Computed values

Formula; Case; Functional; Remark; O K-edge absorption onset shift relative to the same atom without the defect [eV]; O K-edge XAS centroid shift vs. the same atom in the defect-free structure [eV]
amorphous-phase InGaZnO4; "O atom (of a hydroxyl; neighbours Zn at 1.94 Å (which has 4 O), In at 2.15 Å (5 O), In at 2.30 Å (5 O); H at 1.016 Å; 1.02 Å from the defect) at interstitial H (charge +1; as a hydroxyl; nearest metals In at 2.5 Å, Ga at 2.5 Å, Zn at 2.5 Å, In at 2.5 Å and In at 3.0 Å)"; LAK with a full core hole on r2SCAN geometries; "such values missed their lab check; a learned potential made the glass"; 1.99; 0.94